{"compound": "tetragonal BiBa7Sb2O2", "space_group": "I4/mmm", "system": "neutral vacancy on the Sb sublattice (V_Sb), 24-atom cell, from the pure elements", "method": "MACE-MPA-0 (machine-learned potential)", "defect formation enthalpy ΔHf [eV]": 3.7}
{"compound": "cubic PbNiTh(110) slab", "space_group": "F-43m", "system": "9.3 Å film", "method": "DFT-PBEsol", "remark": "doubtful: the gap is so narrow that the bands may be crossed or inverted", "computed direct band gap [eV]": 0.116}
{"compound": "cubic RuNb3", "space_group": "Pm-3n", "system": "neutral C in an interstitial position (C_i), 32-atom cell, Ru-rich", "method": "DFT-PBEsol", "defect formation enthalpy ΔHf [eV]": 1.1}
{"compound": "monoclinic Pd3Au4Mn2", "space_group": "C2/m", "method": "HSE03", "remark": "not the ground state", "volume [Å^3/atom]": 16}